Computed values

Tl2Ga2Se2TeS (Fmm2) | PBE (remark: doubtful: the cell and its end members may not have kept one structure) | energy of mixing from TlGaSeTe and TlGaSeS in the Fmmm structure: 6.889 meV/atom